Task: estimate the result of a mean-field microkinetic model on rev-vdW-DF2 (worse than guessing on published processes) for thermal ALD of CoSi films on a (100)-oriented, Co/Si-terminated CoSi substrate by successive exposures to Co(1,4-diisopropyl-1,4-diazabutadiene)2 and Si3H8 (doses: 10 Pa for 2 s then 100 Pa for 10 s, with 5 s purges, iPr-dad: 1,4-diisopropyl-1,4-diazabutadiene) (remark: this model missed its lab check; the model has no sink for the precursor's carbon, so any that stays limits growth; no growth of CoSi, with solid C favoured; that may be false, as this functional puts deposition too far uphill).
Answer: net GPC (Co, 300 °C) 0.00 atoms/nm² and net GPC (Si, 300 °C) 0.0060 atoms/nm²

Q: What does a mean-field microkinetic model on RPBE//rev-vdW-DF2 (worse than guessing on published processes) give for thermal ALD of Co on Co(0001) from Co(CH2CHCH2)(CO)3, then (CH3)2NNH2 (doses: 10 Pa for 2 s then 100 Pa for 10 s, with 5 s purges) (remark: this model missed its lab check; the model has no sink for the precursor's carbon, so any that stays limits growth; saturation is unsure, as dense layers rebuild the surface; no growth of Co, with solid C favoured; that may be false, as this functional puts deposition too far uphill)?
A: The net GPC (Co, 100 °C) is 0.0054 atoms/nm², the net GPC (Co, 200 °C) is 0.0080 atoms/nm², the net GPC (Co, 300 °C) is 0.014 atoms/nm² and the net GPC (Co, 400 °C) is 0.027 atoms/nm².

Q: What does a mean-field microkinetic model on optB88-vdW//rev-vdW-DF2 (worse than guessing on published processes) give for ABC-type thermal ALD of CoSi2 on Co/Si-terminated CoSi2(110) (A = Co(iPr-dad)2, B = Si2Cl6, C = H2) (doses: 10 Pa for 2 s then 100 Pa for 10 s then 100 Pa for 10 s, with 5 s purges, iPr-dad: 1,4-diisopropyl-1,4-diazabutadiene) (remark: this model missed its lab check; the model has no sink for the precursor's carbon, so any that stays limits growth; no growth of CoSi2, with solid C favoured; that may be false, as this functional puts deposition too far uphill)?
A: The net GPC (Co, 400 °C) is 0.036 atoms/nm² and the net GPC (Si, 400 °C) is 0.072 atoms/nm².